{"compound": "Cu2O", "space_group": "Cmme, No. 67", "system": "substitutional N on the O site, +2.4% (110) epitaxial strain, dopant fraction 1/8", "observed": "undoped Cu2O (phase not stated): band gap 2.0 eV (298 K, bulk, approximate value)", "method": "PBE", "calculated maximum bandgap in the neighbourhood of the Fermi energy [eV]": 0.380, "calculated occupied-unoccupied gap [eV]": 0.000}
{"compound": "PbCaTi2O6", "space_group": "Pmm2, No. 25", "system": "substitutional F on the O site (site 2 of 4), 16.7% F substitution", "method": "HSE03", "calculated maximum bandgap in the neighbourhood of the Fermi energy [eV]": 2.548, "calculated occupied-unoccupied gap [eV]": 0.000}